Calculated properties

A Cu-on-Si substitution in α-quartz SiO2 in P3_221 (charge 0, spin 3/2, about C2 symmetry, nucleus: Cu with 4 O at 1.78 to 1.79 Å, part of the defect and with the most spin) was studied in r2SCAN on HSE06 geometries (remark: transition-metal guests' couplings missed their lab check; much of the isotropic part may be the PAW potential's error; the orbital term is left out, and may be large), where its isotropic ⁶³Cu HFCC equals -227 MHz.